[r²SCAN] ordered Cs2Li2CuGaSe2.5S1.5 in No. 1: magnetization M = 0.00 μB per atom
[r²SCAN] LiBe2BO4 in Pc, (210) surface: surface energy = 1.09 J m-2
[r2SCAN+rVV10] Y6C5 in No. 164: mean atomic volume = 20.2 A^3/atom
[GW (G₀W₀@r2SCAN)] Zn16Mg2P6Se9 in No. 22, start: r²SCAN: theoretical band gap = 2.05 eV